Simulation summary

Compound & Space group & System & Theory & Remark & Result \\
\hline
Cd₂Zn₄S₂Te₃Se & No. 8 & - & Stillinger-Weber (force field) & - & atomic volume 26.2 Å³/atom \\
Cu4Hf3Sn4 & I-42m & neutral Cu vacancy, 33-atom cell, from the pure elements & PBEsol & - & defect formation energy 1.28 eV \\
Hf₃NbC₂Si₂ & No. 156 & neutral Nb on the Hf site (NbHf) (site 1 of 3), 32-atom cell & PBEsol & - & electronic DOS in a window of about ±0.4 eV centered on the Fermi energy 0.376 states/eV per atom \\
copper metagermanate & - & two-dimensional crystal & r²SCAN+rVV10 & - & max. atomic spin moment m_s 0.690 Bohr magnetons \\
Sc₁₀In₃Sb₃ & No. 189 & - & AM05 & - & electronic DOS in a window of about ±0.4 eV centered on the Fermi energy 0.858 states/eV per atom \\
Ta₄CrMn & No. 123 & - & PBEsol+DMFT & - & largest persistent d-electron local moment in the paramagnet 0.273 Bohr magnetons; max. d-shell μ_inst 1.849 Bohr magnetons; quasiparticle mass enhancement 1/Z 1.151 \\
Pt₄NiPd₃Au₄Ga₄ & No. 107 & - & PET-OMat-S (machine-learned potential) & - & bulk modulus K 159 GPa \\
Sc₃HfC₂S₂ & No. 156 & (11-20) slab, 8.5 Å film & r²SCAN & - & surface energy γ 2.00 J/m^2 \\
Ti₃Pd₄In₂ & No. 164 & (10-10) slab, 7.7 Å film & r²SCAN & - & work function Φ 4.23 eV \\
ordered In₀.₅Al₀.₅P₀.₅Sb₀.₅ & No. 9 & (010) slab, 4.2 Å film & TASK & - & ionization potential 5.60 eV \\
BiAsS₃ & No. 62 & (010) slab, 7.5 Å film & HSE06 & doubtful: it includes the strain energy of another functional's geometry & surface energy γ 0.18 J/m^2 \\
Co₃Ge₂ & No. 166 & (10-11) slab, 16.6 Å film & PBEsol & - & electronic DOS in a window of about ±0.2 eV centered on the Fermi energy 1.130 states/eV per atom; spin polarisation in the vicinity of the Fermi level -41.77 %; max. atomic spin moment m_s 1.249 Bohr magnetons \\
tellurium disulfide & No. 5 & two-dimensional crystal, 2 layers & LDA & - & CBM effective mass 0.92 m_e \\
Ag6InSb & P-6m2 & - & HSE06 & - & electronic DOS in a window of about ±0.4 eV centered on the Fermi energy 0.225 states/eV per atom \\
Li₂B₂S₅ & No. 63 & Ge replacing B (GeB), 1 in 8 & HSE06 & - & lattice constant a 16.07 Å; cell length b 6.635 Å; lattice constant c 6.993 Å; average of the 3 shortest interatomic distances from the doping site 2.243 Å; atomic volume change ΔΩ/Ω_0 2.826 % \\
zinc-blende GaN & F-43m & Bi substituting for Ga, 1 in 27 & r²SCAN & - & lattice constant a 4.536 Å; average of the 4 shortest interatomic distances from the doping site 2.251 Å; atomic volume change ΔΩ/Ω_0 2.588 % \\